DFT results

compound, functional, stiffness matrix element C44 [GPa], Poisson's ratio (Voigt–Reuss–Hill average), polycrystalline longitudinal sound velocity [km s⁻¹], transverse wave speed c_T in a polycrystalline solid [km s⁻¹], θ_D from elastic constants [K]
stannite-type Ag2ZnGeS4, PET-OMAD-S (machine-learned potential), 31.13, 0.351, 4.503, 2.159, 262.5